{"formula": "solid Sr(C2H12B2N)2(dme) (C2H12B2N has SMILES [BH3-][N+]([BH3-])(C)C)", "case": "hypothetical molecular crystal, P-1, primitive cell containing 4 f.u., structure prototype: the Ca analog", "xc": "r2SCAN+rVV10//rev-vdW-DF2", "remark": "the same calculation in rev-vdW-DF2 missed its lab check on differences between like compounds", "ΔE_sub (static, no vibrations) [kJ/mol]": 124.9, "ΔH_subl at 298 K (est., static energy less 2RT) [kJ/mol]": 120.0}
{"formula": "solid Ti(C11H19N2)3(C2H2N3) (C11H19N2 has SMILES CC(C)(C)c1cc(C(C)(C)C)[n-]n1, C2H2N3 has SMILES c1nc[n-]n1)", "case": "molecular crystal, space group P21/c, Z = 4 in the primitive cell", "xc": "r2SCAN-D4//rev-vdW-DF2", "remark": "the same calculation in rev-vdW-DF2 missed its lab check on differences between like compounds", "ΔE_sub (static, no vibrations) [kJ/mol]": 158.0, "ΔH_subl at 298 K (est., static energy less 2RT) [kJ/mol]": 153.0, "static sublimation energy (D4 dispersion term only) [kJ/mol]": 114.5}
{"formula": "sublimation Al2(C7H16NO)2(tBu)4(s) → Al2(C7H16NO)2(tBu)4(g) (C7H16NO has SMILES CC(C)(C)NCCC[O-])", "case": "molecular crystal, C2/c, Z = 4 per primitive cell, hypothetical packing taken from the Ga analogue, ordered model of a disordered structure", "xc": "PBE0-D4//rev-vdW-DF2", "remark": "the same calculation in rev-vdW-DF2 missed its lab check on differences between like compounds", "ΔE_sub (static, no vibrations) [kJ/mol]": 146.9, "ΔH_subl at 298 K (est., static energy less 2RT) [kJ/mol]": 142.0, "static sublimation energy (D4 dispersion term only) [kJ/mol]": 176.6}
{"formula": "sublimation Li2(hmds)2(C5H10O)2(s) → Li2(hmds)2(C5H10O)2(g) (C5H10O has SMILES C1CCOCC1)", "case": "molecular crystal, space group P21/c, Z = 4 in the primitive cell", "xc": "PBE0-D4//rev-vdW-DF2", "remark": "the same calculation in rev-vdW-DF2 missed its lab check on differences between like compounds", "ΔE_sub (static, no vibrations) [kJ/mol]": 125.6, "ΔH_subl at 298 K (est., static energy less 2RT) [kJ/mol]": 120.7, "static sublimation energy (D4 dispersion term only) [kJ/mol]": 155.1}
{"formula": "solid LiMg(hmds)3", "case": "molecular crystal, space group P-1, Z = 2 in the primitive cell", "xc": "rev-vdW-DF2", "remark": "this method missed its lab check on differences between like compounds; this functional's sublimation energies depend on the pseudopotentials", "ΔE_sub (static, no vibrations) [kJ/mol]": 149.1, "ΔH_subl at 298 K (est., static energy less 2RT) [kJ/mol]": 144.1, "cohesive energy of the crystal relative to unrelaxed molecules [kJ/mol]": 164.3, "conformational energy change from the in-crystal to the relaxed gas-phase geometry [kJ/mol]": -15.2}